Compound & System & Theory & Remark & Result \\
\hline
hydroxylated (101) face of α-cristobalite SiO$_{2}$ with 4.9 OH nm⁻² present as single silanols & those unreacted O-H bonds that were held in place (4 per cell) around the step Hf-O-H* + InMe3 → Hf-O-InMe2* + CH4 (earlier: HfCl4 binds at O-H and loses Cl as HCl, then H2O replaces the grafted group's Cl with OH, releasing HCl (three times)), 1.6 nm² per periodic cell & finite-field PBEsol & not checked against measurements; noisy force constants; the product may have lower forms; each bond is taken as a local mode & summed infrared intensity of their stretches (after the step, field normal to the surface) 31 km/mol \\
β-Si3N4(0001) with 6.0 NH2 and 6.0 NH per nm² & those unreacted N-H bonds that were held in place (21 per cell) around the step N-Hf(NH2)(NMe2)2* + NH3 → N-Hf(NH2)2(NMe2)* + HNMe2 (earlier: Hf(NMe2)4 binds at N-H and loses NMe2 as HNMe2, then NH3 replaces the grafted group's NMe2 with NH2, releasing HNMe2), 1.5 nm² cell & finite-field PBEsol & not checked against measurements; another conformer than in r2SCAN+rVV10; the product may have lower forms; each bond is taken as a local mode & summed infrared intensity of their stretches (after the step, field normal to the surface) 165 km/mol \\
hydroxylated bixbyite In2O3(111), with 3.4 bridging OH per nm² & those unreacted O-H bonds that were held in place (4 per cell) around the step O-H* + MoO2Cl2 → O-MoO2Cl* + HCl, 1.8 nm² cell & finite-field PBEsol & not checked against measurements; noisy force constants; the product may have lower forms; each bond is taken as a local mode & summed infrared intensity of their stretches (after the step, field normal to the surface) 56 km/mol \\
H-saturated Si(100)-2×1 (two H per dimer, one on each Si) & those unreacted Si-H bonds that were held in place (5 per cell) around the step Si-H* + Si(nPr)Cl3 → Si-Si(nPr)Cl2* + HCl, 1.2 nm² per periodic cell & finite-field PBEsol & not checked against measurements; each bond is taken as a local mode & summed infrared intensity of their stretches (before the step, field normal to the surface) 68 km/mol \\
Si$_{0.5}$Ge$_{0.5}$(100) in which the dimer Si carries OH and the dimer Ge carries H, alternating sides along the row & those unreacted Ge-H bonds that were held in place (2 per cell) around the step O-H* + MoO2Cl2 → O-MoO2Cl* + HCl, 1.2 nm² per periodic cell & finite-field PBEsol & not checked against measurements; one random arrangement of the alloy; each bond is taken as a local mode & summed infrared intensity of their stretches (before the step, field normal to the surface) 54 km/mol \\
amorphous InGaZnO4 with 6.9 OH per nm² & those unreacted O-H bonds that were held in place (2 per cell) around the step O-H* + O-SiH2(NEt2)* → (O)2SiH2* + HNEt2 (earlier: SiH2(NEt2)2 binds at O-H and loses NEt2 as HNEt2), 1.2 nm² cell & finite-field PBEsol & not checked against measurements; one small patch, and a learned potential made the glass; the product may have lower forms; each bond is taken as a local mode & summed infrared intensity of their stretches (after the step, field normal to the surface) 42 km/mol \\
hydroxyl-terminated α-Al$_{2}$O$_{3}$(0001) (15.3 μ-OH/nm²) & those unreacted O-H bonds that were held in place (14 per cell) around the step O-SiMe3* + ZnEt2 → O-ZnEt* + SiMe3Et (earlier: SiMe3(NMe2) binds at O-H and loses NMe2 as HNMe2), 1.4 nm² per periodic cell & finite-field PBEsol & not checked against measurements; another conformer than in r2SCAN+rVV10; the product may have lower forms; each bond is taken as a local mode & summed infrared intensity of their stretches (after the step, field normal to the surface) 87 km/mol \\